With HSE06, we obtain for the scandium–chlorine complex (Sc_Zr–Cl_O) in baddeleyite (ZrO₂) (charge -1, spin 1/2, on the O site with 3 Zr at a mean 2.09 Å, about C1 symmetry, nucleus: Zr with 7 O at 2.05 to 2.30 Å, 5.6 Å from the atom with the most spin) (remark: hardly checked against measurements for such a metal; much of the isotropic part may be the PAW potential's error; the isotropic part is numerically unsure by about 3 MHz; the orbital term is left out, and may be large; the isotropic part lacks core polarization) a smallest-magnitude principal value of the ⁹¹Zr hyperfine tensor of -4.91 MHz, an A(⁹¹Zr) principal value (middle in magnitude) of -5.75 MHz and a ⁹¹Zr principal hyperfine coupling constant of largest magnitude of -6.11 MHz.